r²SCAN gives La2Al2Ge [Cmcm] a mean density of states in a window of roughly ±0.2 eV centred on EF of 0.703 states/eV per atom.
r²SCAN predicts that a (10-10) film of InBiO2 (about 9 Å thick (on the ordered crystal's own axes), with As for the outermost Bi) has a mean density of states in a window of roughly ±0.2 eV centred on EF of 0.199 states/eV per atom.
r²SCAN+rVV10 predicts that the (11-20) TaFeB4 surface [P6/mmm] (4.6 Å film) (remark: doubtful: the cells may be in different spin or electronic states, so their differences needn't come from the stated change) has a mean density of states in a window of roughly ±0.2 eV centred on EF of 0.271 states/eV per atom.
DFT-LDA predicts that the (0001) MoRu2 surface [P63/mmc] (13.0 Å film) has a mean density of states in a window of roughly ±0.2 eV centred on EF of 0.971 states/eV per atom.